NiPtGe2Si2 (R-3m, no. 166) | OFR2 | electronic density of states near the Fermi level (within about 0.2 eV): 0.339 states/eV per atom
MgSc2Sn intermetallic (P4/mmm, no. 123) | LDA | electronic density of states near the Fermi level (within about 0.2 eV): 1.038 states/eV per atom | Fermi velocity averaged over the Fermi surface: 2.648 10⁵ m/s
VHfCN (P-6m2, no. 187) | r2SCAN (remark: doubtful: the average over energy may be far from the value at the Fermi level itself, and can even change the other way) | electronic density of states near the Fermi level (within about 0.2 eV): 0.170 states/eV per atom
Nb3HfCN3 (P4mm) | HISS | electronic density of states near the Fermi level (within about 0.2 eV): 0.340 states/eV per atom
palladium platinum fluoride PdPtF6 (R-3, no. 148) | r2SCAN | electronic density of states near the Fermi level (within about 0.2 eV): 1.097 states/eV per atom
Nb2Ta4Mo3 intermetallic (P-3m1, no. 164), on the lattice of Nb2W4Mo3 | HSE06 | electronic density of states near the Fermi level (within about 0.2 eV): 0.749 states/eV per atom
calcium palladium gold phosphide CaPdAuP2 (I-4m2, no. 119) | r2SCAN | electronic density of states near the Fermi level (within about 0.2 eV): 0.233 states/eV per atom | Drude ħω_p (rms average over x, y and z): 4.407 eV | ħω_p,ab: 4.200 eV | free-carrier plasma energy in the c direction: 4.796 eV | directionally averaged resistivity–mean free path product: 19.53 10⁻¹⁶ Ω m² | ρ0λ within the basal plane: 21.09 10⁻¹⁶ Ω m²
yttrium palladium aluminum silicide Y3PdAl3Si2 (P-62m, no. 189) | MS-PBEl | electronic density of states near the Fermi level (within about 0.2 eV): 0.387 states/eV per atom
iron aluminum silicide Fe5Al4Si (P4/mmm, no. 123) | optB88-vdW | electronic density of states near the Fermi level (within about 0.2 eV): 1.041 states/eV per atom | spin polarisation near the Fermi level: -55.75 % | maximum spin magnetic moment on a single atom: 0.724 Bohr magnetons
LaAg4 intermetallic (I4/mmm, no. 139) | r2SCAN+D4+SOC | electronic density of states near the Fermi level (within about 0.2 eV): 0.413 states/eV per atom
HfTiCu intermetallic (I4mm, no. 107) | PBEsol | electronic density of states near the Fermi level (within about 0.2 eV): 0.596 states/eV per atom | Fermi velocity averaged over the Fermi surface: 3.302 10⁵ m/s | GH: 59.65 GPa | VRH-averaged elastic modulus E: 155.7 GPa | elastic stiffness c11: 211.4 GPa | elastic stiffness c12: 79.73 GPa
TiAl3 intermetallic (Pmmm, no. 47) | PBEsol | electronic density of states near the Fermi level (within about 0.2 eV): 0.543 states/eV per atom | Drude ħω_p (rms average over x, y and z): 4.050 eV | directionally averaged resistivity–mean free path product: 14.66 10⁻¹⁶ Ω m²
Ni2Ga2Al (P-3m1), -1% biaxial strain in the (0001) plane | HSE06 | electronic density of states near the Fermi level (within about 0.2 eV): 0.207 states/eV per atom | E_strained − E_unstrained: 2.676 meV per atom | average in-plane normal stress (+ tensile, − compressive): -3.251 GPa
Ti2CSi (P63/mmc) | optB86b-vdW (remark: doubtful) | electronic density of states near the Fermi level (within about 0.2 eV): 0.387 states/eV per atom
Y3ZrSn2 (P-4m2) | r2SCAN | electronic density of states near the Fermi level (within about 0.2 eV): 0.772 states/eV per atom
cobalt zinc silicide CoZnSi (P21/m, no. 11), on the lattice of CoAlSi | PBEsol | electronic density of states near the Fermi level (within about 0.2 eV): 0.446 states/eV per atom | Drude ħω_p (rms average over x, y and z): 3.789 eV | directionally averaged resistivity–mean free path product: 14.94 10⁻¹⁶ Ω m²